Simulation summary

Compound	System	Method	Remark	Result
amorphous In-Ga-Zn oxide (In:Ga:Zn = 1:1:2)	O atom (bonded to 2 Ga and 1 Zn; 2.93 Å from the defect) at an O vacancy (charge 0; the missing O was bonded to 2 Ga and 1 Zn; nearest metals Ga at 1.5 Å, Ga at 1.8 Å, Ga at 3.2 Å, Zn at 3.3 Å and Zn at 3.4 Å)	HSE06 on r2SCAN geometries	such values missed their lab check; a learned potential made the glass; includes a lasting rearrangement of the glass	quadrupole coupling C_Q of ¹⁷O -6.01 MHz
RuO2* dissociation to RuO* + O* on CO/Ru(0001) with 3.9 CO species/nm²	1.02 nm² cell	optB88-vdW//rev-vdW-DF2	the same calculation in rev-vdW-DF2 missed its lab check on clean surfaces' barriers; any barrier to entering the layer is left out	energy of the transition state relative to the gas-phase reactant -4.26 eV